| crystal | system | theory | remark | force pulling the departing fragment back (at 14.58 fs) [eV/Å] | force pulling the departing fragment back (at 29.61 fs) [eV/Å] | force pulling the departing fragment back (at 45.84 fs) [eV/Å] | force pulling the departing fragment back (at 63.32 fs) [eV/Å] | force pulling the departing fragment back (at 81.05 fs) [eV/Å] | force pulling the departing fragment back (at 105.89 fs) [eV/Å] |
|---|---|---|---|---|---|---|---|---|---|
| monoclinic HfO2(-111), starting from the bare surface, with 2 Cl put in place of O at 5.3 per nm² | recoil ejection of HfCl2 from the surface, 19.99 eV recoil along the outward surface normal applied to HfCl2 as a unit, bridging ligands included, 4 Hf-O and 2 Cl-Hf surface bonds, Hf 5.73 Å beneath the topmost atom, 1.31 nm² supercell, T = 0 K, single MD trajectory, fragment taken as the kicked atoms with any ligands carried along, less any that detached | r²SCAN molecular dynamics | may be off, as the trajectory didn't conserve energy well | 7.10 | 6.58 | 4.73 | 3.30 | 4.47 | 3.92 |